Calculated properties

hexagonal SiC (No. 186), P occupying the Si lattice site at a (4,4)-type quadruple Shockley fault lying in the (0001) plane, polytype 4H, Zhdanov numbers along the outward normal of the Si face, net charge +1 by PBEsol on rescaled r2SCAN geometries (VASP) (remark: not checked against measurements; uncertain by about 0.01 eV from the potential step across the fault) => segregation energy (on the site nearest the fault plane, negative if bound, from the bulk's cubic site, from the side of the polar fault on which the guest's energy is lower) 0.171 eV, segregation energy (on the lowest site near the fault, negative if bound, from the bulk's cubic site, from the side of the polar fault on which the guest's energy is lower) 0.098 eV
a-SiO$_{2}$ (4.1 F/nm²), O atom (in C4H12HfO4; bonded to C and Hf; one of 3 alike) of reacted Hf(OMe)4 (split into C3H9HfO3 (on O) and CH3O (on Si)), adsorbed at an areal density of 0.69/nm² by r2SCAN ΔSCF on r2SCAN+rVV10 geometries (remark: not checked against measurements; one small patch, and a learned potential made the glass; the surface is metastable, as it has a lower form; other products may be lower) => core-level O 1s binding-energy shift (relative to O bonded to C and Hf in gaseous Hf(OMe)4) -0.01 eV, initial-state part of the O 1s shift (relative to O bonded to C and Hf in gaseous Hf(OMe)4) 0.81 eV, final-state (screening) part of the O 1s shift (relative to O bonded to C and Hf in gaseous Hf(OMe)4) -0.82 eV
Pd5ZnP (P4/mmm) by r2SCAN+SOC (remark: not checked against measurements) => electron-phonon coupling constant λ 0.226, transport electron-phonon coupling constant λ_tr (along a) 0.232, transport electron-phonon coupling constant λ_tr (along c) 0.245, logarithmic average phonon energy ω_log 13.1 meV
Si at the Σ9 symmetric tilt grain boundary with [1$\bar{1}$0] tilt axis and (221) habit plane in fcc Cu, solute concentration at the boundary of 1 atom/0.77 nm² by r2SCAN (remark: not checked against measurements) => free-surface segregation energy from a substitutional site in bulk Cu (negative if bound) (solute at its most stable site on either fracture surface) -0.42 eV
the reaction CH3NH2* → CH2NH2* + H* on Al/Rh-terminated RhAl(110) by rev-vdW-DF2 (remark: not checked against measurements) => reaction energy (each species adsorbed separately) 0.16 eV
amorphous MoO$_{3}$ with 4.1 × 10¹⁴ OH/cm² (model of Mo native oxide), reaction O-H* + SiMe3(NMe2) → O-SiMe3* + HNMe2 (SiMe3(NMe2) = (dimethylamino)trimethylsilane), supercell area of 1.46 nm² by r2SCAN+rVV10 (remark: not checked against measurements; one patch of a glass that a learned potential made) => reaction energy (from the separated reactants to the separated products) -1.07 eV
monoclinic (P21/c) ZrO2 with La on 12.5% of the cation sites and compensating vacancies on 3.12% of the O sites, with the dopants filling adjacent cation planes in turn, normal to the polar phase's a axis, stress-free, Zr28La4O62 cell by r2SCAN+rVV10 (remark: not checked against measurements) => Hill bulk modulus 176 GPa, Hill shear modulus 76 GPa
H transfer from adsorbed CH$_{3}$CHCH to the Si/Ti-terminated C54-TiSi$_{2}$(131) surface (unit cell with a < b < c) to give CH$_{2}$CHCH* and H* by RPBE//rev-vdW-DF2 (remark: not checked against measurements) => reaction energy (each species adsorbed separately) 0.13 eV
adatom of Cl on free-standing puckered monolayer SnS by HSE06 (remark: not checked against measurements) => binding energy of the free neutral atom to the sheet (positive if bound) 1.96 eV
Cl–Cr pair (neutral atoms, isolated), lowest-energy state found, with respect to the isolated atoms by scalar-relativistic r2SCAN (remark: not checked against measurements) => interaction energy (0.5 Å apart) 842.0 eV, interaction energy (0.6 Å apart) 496.0 eV, interaction energy (0.7 Å apart) 299.0 eV, interaction energy (0.8 Å apart) 176.0 eV, interaction energy (0.9 Å apart) 106.1 eV, interaction energy (1 Å apart) 67.71 eV
clean TiN(100) surface, MoO2Cl2 adsorbed on a full inhibitor layer of acetylacetone (enol) (bound by Hacac → C5H7O2* + ½ H2; 3.4 per nm²), supercell area of 1.78 nm² by rev-vdW-DF2//r2SCAN+rVV10 (remark: not checked against measurements; the adsorbed precursor is ionized, so this holds only at about one per cell) => molecular adsorption energy (negative if bound) -0.88 eV
H–V pair (neutral atoms, isolated), lowest-lying electronic state obtained by scalar-relativistic r2SCAN => highest occupied orbital energy (0.05 Å apart) -3.86 eV, highest occupied orbital energy (0.07 Å apart) -3.77 eV, highest occupied orbital energy (0.1 Å apart) -3.63 eV, highest occupied orbital energy (0.125 Å apart) -3.49 eV, highest occupied orbital energy (0.15 Å apart) -3.36 eV, highest occupied orbital energy (0.2 Å apart) -3.68 eV
amorphous In-Ga-Zn-O (In:Ga:Zn = 1:2:1), Ga atom (bonded to 5 O; 3.58 Å from the defect) at an O vacancy holding two H (charge +2; as one H on metal and a hydroxyl; the missing O was bonded to 1 Ga and 3 Zn; nearest metals Zn at 1.8 Å, Zn at 1.9 Å, Zn at 2.1 Å, Ga at 2.4 Å and In at 3.4 Å) by r2SCAN (remark: not checked against measurements; a learned potential made the glass; without the cell's charged background, about 0.2 eV higher per unit of positive charge; with the core hole its sign may differ) => initial-state Ga 1s binding-energy shift (relative to its element's mean in the defect-free film) -0.15 eV, initial-state Ga 1s binding-energy shift (relative to the same atom without the defect) 0.14 eV
Si$_{52}$N$_{56}$H$_{16}$ model of Si-rich a-SiN:H with 13% hydrogen content, reaction Si-Si + HF → Si-F + H-Si of one molecule with one Si-Si bond, lowest value found among bonds of this type by r2SCAN+rVV10 (remark: this method missed its lab check on reaction energies; the glass is a bond-switching model) => reaction energy (from the free gas and the empty glass, negative if favourable) -1.79 eV
hafnium-doped R3m InGaZnO$_{4}$ with a dopant concentration of 3.1×10²¹ cm⁻³ (25% of the zinc sites), ordered uncharged dopants in a crystal with separate gallium and zinc layers, r2SCAN-optimized lattice of the undoped material, spin-orbit effects ignored by HSE06 on r2SCAN geometries (remark: not checked against measurements; the Fermi level is uncertain) => Fermi level above the conduction band edge 2.778 eV
bare Ru(0001) versus amorphous HfO2 with 6.7 OH per nm², initial uptake of tetrakis(dimethylamido)hafnium after the inhibitor diethyl sulfide (100 Pa; a full layer wherever it stays), precursor at 10 Pa by transition-state theory on r2SCAN+rVV10 (no better than guessing on published processes) (remark: this method missed its lab check on sticking probabilities; first steps on ideal surfaces, not a film's selectivity; one patch of a glass that a learned potential made; this approach missed its lab check on selectivity; uptake on Ru(0001) is rough) => log10 of the uptake rate on Ru(0001) over that on HfO2 (150 °C) -12.0, log10 of the uptake rate on Ru(0001) over that on HfO2 (250 °C) -11.7, log10 of the uptake rate on Ru(0001) over that on HfO2 (350 °C) -11.5
the reaction Mo(C6H6)(CO)3(g) + 3/2 (CH3)2NNH2(g) → Mo(s) + C6H6(g) + 3/2 HN(CH3)2(g) + 3/2 CO2(g) + 3/2 HCN(g) by ωB97M-V with measured sublimation enthalpies (remark: this method missed its lab check) => reaction enthalpy at 298 K -1.78 eV
gas-phase reaction between SnCl$_{4}$ and atomic H yielding SnCl$_{3}$ and HCl by abstraction by transition-state theory with Eckart tunneling on CCSD(T)//ωB97X-D3(BJ) (remark: this method's rates of abstraction were about tenfold off measurements; its basis overbinds saddles with such heavy atoms, so the barrier is probably too low) => log10 of the rate constant in cm³ molecule⁻¹ s⁻¹ (100 °C, high-pressure limit) -14.8, log10 of the rate constant in cm³ molecule⁻¹ s⁻¹ (200 °C, high-pressure limit) -13.8, log10 of the rate constant in cm³ molecule⁻¹ s⁻¹ (300 °C, high-pressure limit) -13.1, log10 of the rate constant in cm³ molecule⁻¹ s⁻¹ (400 °C, high-pressure limit) -12.6
Si$_{40}$O$_{40}$N$_{18}$C$_{10}$H$_{14}$ model of amorphous SiOCN with 11 at.% hydrogen, reaction Si-C + H2 → Si-H + H-C of one molecule with one Si-C bond, average of 3 typical bonds by rev-vdW-DF2 on r2SCAN+rVV10 geometries (remark: barely checked against measurements; the glass is a bond-switching model; probably about 0.2 eV too low, to judge by coupled cluster on molecules) => transition-state energy (relative to the free gas and the empty glass) 3.05 eV, activation barrier (from the molecule's lowest state beside the bond) 2.56 eV
unimolecular gas-phase decomposition of TiF$_{3}$(NH$_{2}$) to TiF$_{3}$ + NH$_{2}$ by B2GP-PLYP-D3(BJ)//ωB97X-D3(BJ) (remark: not checked against measurements) => bond dissociation energy at 0 K 3.55 eV
Al(N(CH3)2)2Cl adsorbed on Al-terminated θ-CuAl2(001) by RPBE//rev-vdW-DF2 (remark: the same calculation in rev-vdW-DF2 missed its lab check) => adsorption energy (negative if bound) -1.32 eV, formation energy (against Al(s), CH4(g), NH3(g), HCl(g) and H2(g)) 1.87 eV
wurtzite GaN (P63mc), Pt on Ga's site by r2SCAN with HSE06 band edges (remark: such peaks were too low in GaN) => emission peak if radiative (electron capture at charge +1) 1.57 eV
L12 ZrRh$_{3}$ (No. 221) by PBEsol + Boltzmann transport with electron-phonon scattering (remark: the same calculation in r2SCAN missed its lab check) => phonon-limited resistivity at 295 K 11.3 μΩ cm, electron mean free path at 295 K, as ρλ over the phonon-limited resistivity 6.26 nm
the reaction MoCp2(NH)* → MoCp(NH)* + (Cp)* on Mo/N-terminated β-Mo2N(001) by harmonic transition-state theory on optB88-vdW//rev-vdW-DF2 (remark: the same calculation in rev-vdW-DF2 missed its lab check on barriers; the barrier may be far too high, as the path may not begin at the reactant's lowest pose) => log10 of the backward rate constant in s⁻¹ (300 °C, per site at unit coverages) -0.2